First-principles data

Compound & Case & Method & Remark & Calculated occupied–unoccupied gap of the doped cell on the sampled k-grid [eV] \\
\hline
2H-MoS$_{2}$ (space group P63/mmc) with F replacing 2.08% of the S atoms (7.7×10²⁰ cm⁻³) & bulk van der Waals crystal, ordered neutral dopants, lattice fixed at undoped-host r2SCAN+rVV10 values, m (Cs) site, without spin-orbit coupling & TASK on r2SCAN+rVV10 geometries & not checked against measurements; another form is close in energy, and other methods may prefer it; other states lie between the host-like edges & 0.635 \\